{"compound": "Co4 Ge4 Sc1 Sn2", "space_group": "I-42m", "system": "(001) surface plane, thickness t = 12.4 Å", "method": "DFT (LDA)", "remark": "doubtful: it includes the strain energy of another functional's geometry", "surface energy [J/m²]": 1.58}
{"compound": "Ni2 Si1 Zr1", "space_group": "P63/mmc", "system": "(10-10) surface plane, thickness t = 10.2 Å", "method": "BEEF-vdW", "remark": "doubtful: it includes the strain energy of another functional's geometry", "surface energy [J/m²]": 2.49}
{"compound": "Ag1 Au1 Ca1 Pd1", "space_group": "I-4m2", "system": "(100) surface plane, thickness t = 6.3 Å", "method": "PET-OMat-S (machine-learned potential)", "surface energy [J/m²]": 0.75}
{"compound": "Co1 Si1 V1", "space_group": "R-3m", "system": "(11-20) surface plane, thickness t = 3.7 Å", "method": "DFT-PBEsol", "surface energy [J/m²]": 2.24}
{"compound": "Mn2 Si1 W1", "space_group": "Fm-3m", "system": "(110) surface plane, thickness t = 4.1 Å", "method": "PET-OMat-S (machine-learned potential)", "surface energy [J/m²]": 2.44}
{"compound": "BaIrAs2", "space_group": "Cmcm", "system": "(100) surface, 11.5 Å film", "method": "DFT-PBEsol", "surface energy [J/m²]": 0.91}
{"compound": "ordered CdS0.2Se0.8", "space_group": "Immm", "system": "(100) surface plane, thickness t = 7.9 Å", "method": "DFT (r2SCAN)", "surface energy [J/m²]": 0.56}
{"compound": "Sr5CaZn4", "space_group": "P4/mmm", "system": "(110) surface, 8.2 Å film", "method": "PET-MAD-S 1.6 (machine-learned potential)", "surface energy [J/m²]": 0.53}
{"compound": "Al1 Rh2 Ti1", "space_group": "I4/mmm", "system": "(100) surface plane, thickness t = 4.1 Å", "method": "DFT (LDA)", "remark": "doubtful: it includes the strain energy of another functional's geometry", "surface energy [J/m²]": 2.54}
{"compound": "Sc2HfIn3", "space_group": "P4/mmm", "system": "(110) surface, 8.9 Å film", "method": "DFT-PBEsol", "surface energy [J/m²]": 1.21}
{"compound": "Ba2 P1", "space_group": "Fd-3m", "system": "(001) surface plane, thickness t = 13.1 Å", "method": "r²SCAN+D3(BJ)-ATM+SOC", "surface energy [J/m²]": 0.37}
{"compound": "Cu2 Ge2 Ni3", "space_group": "R-3m", "system": "(10-11) surface plane, thickness t = 10.1 Å", "method": "optPBE-vdW", "remark": "doubtful: it includes the strain energy of another functional's geometry", "surface energy [J/m²]": 1.59}
{"compound": "Cl4 Cs1 Cu2 Tl1", "space_group": "I222", "system": "(010) surface plane, thickness t = 4.0 Å", "method": "hybrid DFT (HSE06)", "surface energy [J/m²]": 0.08}
{"compound": "yttrium fluoroselenide (YSeF)", "space_group": "P63/mmc", "system": "(11-20) surface plane, thickness t = 3.9 Å", "method": "hybrid DFT (HSE06)", "surface energy [J/m²]": 0.25}
{"compound": "L12 Pt3In", "system": "(111) surface plane, thickness t = 11.5 Å", "method": "DFT (r2SCAN)", "surface energy [J/m²]": 1.44}
{"compound": "Pb3 Se5 Sn2", "space_group": "Immm", "system": "(001) surface plane, thickness t = 10.7 Å", "method": "hybrid DFT (HSE06)", "surface energy [J/m²]": 0.43}